First-principles data

Sc5InSn3Se12 [P3m1] / r2SCAN+rVV10 / compression modulus: 38 GPa
triclinic Cu<sub>2</sub>Se [P-1, No. 2] / r2SCAN+rVV10 / compression modulus: 65 GPa
Fe5OsBe4Si6 [P4/mmm] / DFT-PBEsol / net magnetic moment μ: 0.00 μB per atom
triclinic ScIn<sub>2</sub>S<sub>4</sub> [P1, No. 1] / r2SCAN+rVV10 / calculated minimum direct energy gap: 1.82 eV
monoclinic Bi<sub>6</sub>Mo<sub>2</sub>TeO<sub>18</sub> [Pc, No. 7] / DFT (r2SCAN) / shear modulus: 51 GPa / Young's modulus E: 116 GPa
orthorhombic Bi<sub>2</sub>TeS<sub>2</sub> [Pnma, No. 62] / r2SCAN with the gap of HSE06, with independent particles / thin-film extinction coefficient (k) at λ = 365 nm: 2.65 / Re(ñ) of the film at 365 nm: 3.95
LaRh4Sn3Sb9 [R3] / r2SCAN+rVV10 / atomic volume: 23.7 Å³/atom
orthorhombic Zn<sub>3</sub>SeS<sub>2</sub> [Imm2, No. 44] / DFT (r2SCAN) / atomic volume: 20.6 Å³/atom
Nb6IrSi [P-4m2], (001) surface / DFT (r2SCAN) / surface formation energy: 2.43 J/m^2
rhombohedral TlHg<sub>3</sub>Cd<sub>3</sub>GeAs<sub>3</sub>S<sub>12</sub> [R3, No. 146] / r2SCAN+rVV10 / net magnetic moment μ: 0.00 μB per atom
orthorhombic Mg<sub>4</sub>Sc<sub>2</sub>Zr<sub>3</sub>N<sub>9</sub> [Immm, No. 71] / DFT (r2SCAN) / compression modulus: 196 GPa
PtBeGe [F-43m] / DFT (r2SCAN) / density ρ: 10.00 g/cm^3 / energy above the lowest-energy combination of other phases: 163 meV per atom / E<sub>coh</sub> per atom: 4.79 eV/atom / N(E<sub>F</sub>): 0.37 per eV per atom